DFT results

crystal & symmetry & system & theory & result & experiment \\
\hline
PtAsBr & P42/mmc & - & r2SCAN meta-GGA & density 7.72 g/cc; formation energy ΔEcp relative to the most competing phases 2 meV/atom; E_coh 3.74 eV per atom; total DOS at the Fermi energy 0.18 per eV per atom & - \\
Mg(NO3)2 & Pa-3 & - & r2SCAN meta-GGA & density 2.29 g/cc; formation energy ΔEcp relative to the most competing phases -160 meV/atom; E_coh 4.09 eV per atom & density = 2.3 g/cm³ (cubic, approximate) \\
Nb-Mo compound NbMo4 & I4/mmm & - & r2SCAN meta-GGA & density 9.84 g/cc; formation energy ΔEcp relative to the most competing phases 0 meV/atom; E_coh 5.85 eV per atom; total DOS at the Fermi energy 0.46 per eV per atom & - \\
Ba-Rh-Bi compound BaRhBi2 & Cmcm & - & r2SCAN+rVV10 & density 9.25 g/cc; formation energy ΔEcp relative to the most competing phases -22 meV/atom; E_coh 3.96 eV per atom; total DOS at the Fermi energy 0.46 per eV per atom & - \\
fergusonite LaNbO4 & C2/c & - & r2SCAN+rVV10 & density 5.94 g/cc; E_coh 7.20 eV per atom & density = 5.906 g/cm³ (monoclinic, powder, X-ray density, XRD unit cell) \\
ScInS3 (scandium indium sulfide) & C2/m & - & r2SCAN meta-GGA & density 3.77 g/cc; formation energy ΔEcp relative to the most competing phases 61 meV/atom; E_coh 4.48 eV per atom & - \\
Sr-Ir compound Sr2Ir & Fm-3m & - & r2SCAN meta-GGA & density 6.51 g/cc; formation energy ΔEcp relative to the most competing phases 157 meV/atom; E_coh 3.67 eV per atom; total DOS at the Fermi energy 1.02 per eV per atom & - \\
In3Te4 (indium telluride) & R-3m & - & r2SCAN+rVV10 & density 6.55 g/cc; formation energy ΔEcp relative to the most competing phases 23 meV/atom; E_coh 2.97 eV per atom; total DOS at the Fermi energy 0.18 per eV per atom & - \\
Nb3GaC (niobium gallium carbide) & Cmcm & - & r2SCAN meta-GGA & density 8.04 g/cc; formation energy ΔEcp relative to the most competing phases -26 meV/atom; E_coh 6.52 eV per atom; total DOS at the Fermi energy 0.45 per eV per atom & - \\
In4GeSb4 & I4/m & - & r2SCAN+rVV10 & density 6.03 g/cc; formation energy ΔEcp relative to the most competing phases 326 meV/atom; E_coh 2.72 eV per atom; total DOS at the Fermi energy 0.49 per eV per atom & - \\
Cd2SnGeAs4 & I-4 & - & r2SCAN+rVV10 & density 5.62 g/cc; formation energy ΔEcp relative to the most competing phases 3 meV/atom; E_coh 2.96 eV per atom & - \\
Yb-Cu-Al compound YbCuAl2 & R-3m & - & r2SCAN meta-GGA & density 6.80 g/cc; formation energy ΔEcp relative to the most competing phases 8 meV/atom; E_coh 3.70 eV per atom; total DOS at the Fermi energy 0.67 per eV per atom & - \\
AgMg2InS4 (silver magnesium indium sulfide) & Pmn21 & - & r2SCAN+rVV10 & density 3.55 g/cc; formation energy ΔEcp relative to the most competing phases 28 meV/atom; E_coh 3.82 eV per atom & - \\
Sc16Mg16Al32F (scandium magnesium aluminum fluoride) & Fmmm & spin-paired calculation & r2SCAN meta-GGA & density 2.75 g/cc; E_coh 3.59 eV per atom; total DOS at the Fermi energy 0.297 per eV per atom & - \\
TaNb & Pm-3m & - & r2SCAN meta-GGA & density 12.60 g/cc; formation energy ΔEcp relative to the most competing phases 11 meV/atom; E_coh 7.19 eV per atom; total DOS at the Fermi energy 1.33 per eV per atom & - \\
corundum-type In2O3 & R-3c & - & r2SCAN meta-GGA & density 7.23 g/cc; E_coh 4.49 eV per atom & density = 7.31 g/cm³ (rhombohedral); In2O3 (Ia-3): cohesive energy = 4.49 eV per atom \\